Computed values

triclinic ZrCaSiGeO7 (No. 1) | MACE-MPA-0 (machine-learned potential) (remark: doubtful: the cell and its end members may not have kept one structure) | ΔE_mix vs. C2 CaZrSi2O7 and C2 CaZrGe2O7 -0.116 meV per atom